Computed values

TlRbS<sub>2</sub> in P-6m2 was studied in PET-OMat-S (machine-learned potential), where its heat of formation equals -0.60 eV atom⁻¹.

ordered Cd<sub>0.5</sub>Zn<sub>0.5</sub>S<sub>0.25</sub>Te<sub>0.5</sub>Se<sub>0.25</sub> in Pm was studied in HSE06, where its heat of formation equals -0.67 eV atom⁻¹.

Within r2SCAN+rVV10, MgGaTlSe2Te2 in C2 is found to have a heat of formation of -0.59 eV atom⁻¹.

CuPtRuTi in Pmmm was studied in PBEsol, where its heat of formation equals -0.49 eV atom⁻¹.

Within PET-MAD-S 1.6 (machine-learned potential), SiC<sub>2</sub>P<sub>4</sub> in Pn-3m is found to have a heat of formation of 1.43 eV atom⁻¹.

Within LAK, CoGe2 in I4/mcm (remark: doubtful: it includes the strain energy of another functional's geometry) is found to have a heat of formation of 0.25 eV atom⁻¹.

TaPt2 in Cmcm was studied in r2SCAN, where its heat of formation equals -0.81 eV atom⁻¹.

AlPtRhMg in F-43m was studied in PBEsol, where its heat of formation equals -0.89 eV atom⁻¹.

Ni2GeSb in P-6m2 was studied in r2SCAN+rVV10, where its heat of formation equals -0.24 eV atom⁻¹.

Within PBEsol, MgRh<sub>5</sub> in Cmmm is found to have a heat of formation of -0.09 eV atom⁻¹.

Within PBEsol+D3(BJ), ordered SbSeBr<sub>0.75</sub>Cl<sub>0.25</sub> in Cm (remark: doubtful: it includes the strain energy of another functional's geometry) is found to have a heat of formation of -0.52 eV atom⁻¹.

In<sub>3</sub>NSb<sub>2</sub> in P3m1 was studied in PBEsol, where its heat of formation equals 0.27 eV atom⁻¹.

Within LDA, Rh<sub>3</sub>NiSi<sub>8</sub> in Pm-3m (remark: doubtful: it includes the strain energy of another functional's geometry) is found to have a heat of formation of -0.53 eV atom⁻¹.

Within r2SCAN, WSrCa<sub>2</sub>O<sub>6</sub> in C2/m is found to have a heat of formation of -2.95 eV atom⁻¹.

Within HSE06, ordered W<sub>0.5</sub>Mo<sub>0.5</sub>Al in Pm (remark: doubtful: it includes the strain energy of another functional's geometry) is found to have a heat of formation of -0.09 eV atom⁻¹.

In5P2As3 in C2 was studied in r2SCAN+D3(BJ)-ATM (remark: doubtful: it includes the strain energy of another functional's geometry), where its heat of formation equals -0.37 eV atom⁻¹.

GaZnHf<sub>2</sub> in Amm2 was studied in N12, where its heat of formation equals -0.39 eV atom⁻¹.

Within LDA, Zr3Ti6C2N in C2/m (remark: doubtful: it includes the strain energy of another functional's geometry) is found to have a heat of formation of -0.71 eV atom⁻¹.

Within r2SCAN, Na2LaBiSe4 in P2/m is found to have a heat of formation of -1.44 eV atom⁻¹.

Within HSE06, CuRh<sub>2</sub>Hf in Fm-3m is found to have a heat of formation of -0.77 eV atom⁻¹.

Within PET-OMAD-S (machine-learned potential), Zr<sub>3</sub>C<sub>2</sub> in R-3c is found to have a heat of formation of -0.71 eV atom⁻¹.

TiAgCuFr<sub>2</sub>S<sub>4</sub> in C222 was studied in PBEsol, where its heat of formation equals -1.05 eV atom⁻¹.

Within RPA@r2SCAN, Ce<sub>2</sub>N<sub>2</sub>Te in P-3m1 is found to have a heat of formation of -1.61 eV atom⁻¹.

GaZn<sub>3</sub>Sc<sub>4</sub> in R-3m was studied in PBEsol, where its heat of formation equals -0.47 eV atom⁻¹.

Within PBEsol, Pd<sub>5</sub>SiP in P4/mmm is found to have a heat of formation of -0.53 eV atom⁻¹.

ZrTaNb2N4 in P3m1 was studied in PBEsol, where its heat of formation equals -1.44 eV atom⁻¹.

AlRuMg in Pmmm was studied in HSE06, where its heat of formation equals -0.37 eV atom⁻¹.

Within r2SCAN, Sn2Si3C4Ge in I-4m2 is found to have a heat of formation of 0.38 eV atom⁻¹.

Within PBEsol, HgBeGeTe<sub>4</sub> in I-4 is found to have a heat of formation of -0.13 eV atom⁻¹.

Within MS-B86bl, Sn2InN in R3m is found to have a heat of formation of 0.34 eV atom⁻¹.

Within RPA@r2SCAN, Bi<sub>2</sub>BaB<sub>2</sub>O<sub>7</sub> in R32 (remark: doubtful: it includes the strain energy of another functional's geometry) is found to have a heat of formation of -2.17 eV atom⁻¹.

SnInCu in P2<sub>1</sub>/m was studied in PBEsol, where its heat of formation equals 0.00 eV atom⁻¹.